Calculated properties

We ran PBEsol on TiIrPtCo [Pmmm] (remark: without LO-TO splitting) and found that its ω_max(Γ) is 252 cm-1.
We ran r2SCAN on VPd3 [Pm-3m] (+2.25% uniaxial strain along [111], other dimensions held) (remark: not the ground state; without LO-TO splitting) and found that its ω_max(Γ) is 211 cm-1.